DFT results

compound & space group & functional & mean interband contribution to Im ε between 800 and 2500 nm & ⟨σ_abs⟩/V over the 700–1350 nm band for a small sphere in H₂O [μm² per μm³] & ⟨σ_abs⟩/V over the 400–700 nm band for a small sphere in H₂O [μm² per μm³] \\
\hline
Zn2GaAl3 & Cmcm & r²SCAN & 146.5 & 0.6 & 2.1 \\
Pt1 Sn1 Zn1 & F-43m, #216 & r²SCAN & 21.7 & 1.6 & 32.3 \\
Li2 Mg1 N16 Ti12 Zn1 & P4/mmm, #123 & r²SCAN & 2.6 & 18.3 & 10.7 \\
Ca1 Ga1 N1 & P4/nmm, #129 & r²SCAN & 8.8 & 6.6 & 27.8 \\
Al6 Ge2 Ru1 & P-62m, #189 & r²SCAN & 22.8 & 4.3 & 6.9 \\
Ca5 Rh1 Sm2 & R-3m, #166 & r²SCAN & 18.8 & 8.8 & 42.3 \\
Dy1 In1 Ni4 & F-43m, #216 & r²SCAN & 53.7 & 4.2 & 20.3 \\
Hg2 In4 Mn1 Sn2 & C2/m, #12 & r²SCAN & 75.8 & 2.4 & 10.3 \\